Formula	System	Method	Remark	Result
Si(111), with one H on each top Si atom, then modified (added H: 1.7 per nm²)	recoil ejection of SiH from the surface, kick along the outward normal to the group SiH as a whole, which has 3 Si-Si bonds to the surface and whose Si lies 1.50 Å below the highest atom, 1.15 nm² cell at 0 K, one trajectory after a recoil of 9.896 eV	r2SCAN molecular dynamics	-	ΔE_pot(t = 6.73 fs) 0.79 eV; ΔE_pot(t = 13.92 fs) 2.71 eV; ΔE_pot(t = 22.43 fs) 4.98 eV; ΔE_pot(t = 33.52 fs) 7.14 eV; ΔE_pot(t = 47.79 fs) 7.71 eV; ΔE_pot(t = 70.28 fs) 8.47 eV
bare Pt(111) slab	one impact of a neutral 14.3 eV Xe atom, incident at 45° from the normal, on a line that passes 0.97 Å from Pt at the top and 1.34 Å from Pt at the top, slab at 0 K, depths below the host's highest atom, negative above it	r2SCAN molecular dynamics	one trajectory, not a mean	ΔE_pot(t = 316.6 fs) 3.30 eV